Al2CO in P-6m2, (11-20) facet, 3.4 Å thick film by LDA → electron affinity 3.5 eV
Al5PAs4 in R3m, (11-20) facet, 8.0 Å thick film by GGA-PBE → electron affinity 4.2 eV
ZrSiO4 in I4_1/amd, (1 1 0) facet, 9.4 Å thick film by RPBE → electron affinity 3.5 eV
Al4Te2SeS, 2D slab by HSE (remark: doubtful) → electron affinity 3.5 eV
zinc-blende SiGe in F-43m, (110) surface, 9.9 Å film, hydrogen-capped by HSE06@PBE → electron affinity 3.2 eV
Pb5S4Te in C2/m, (110) surface, 8.2 Å film by PBE0@PBE → electron affinity 3.0 eV
pyrite-type ZnSe2 in Pa-3, (110) surface, 4.5 Å film by LDA → electron affinity 4.6 eV
GeSi3 in R3m, (11-20) facet, film thickness: 11.6 Å, termination: H by GGA-PBEsol → electron affinity 3.7 eV
Mg3ZnO4 in P4/mmm, (110) surface, 10.6 Å film by GGA-PBE → electron affinity 1.9 eV
MgZnO2 in Cm, (0 1 0) facet, 8.3 Å thick film by GGA-PBE → electron affinity 3.7 eV
ZnGeAs2 in R3m, (11-20) surface, 4.0 Å film by GGA-PBEsol → electron affinity 4.4 eV [measured: ZnGeAs2 (chalcopyrite, I-42d): electron affinity 4.2 eV]
WSeTe, neutral Se-on-Te antisite in a sheet, under +1.2% of biaxial strain in its plane, 36-atom cell by GGA-PBEsol (remark: doubtful) → electron affinity 4.0 eV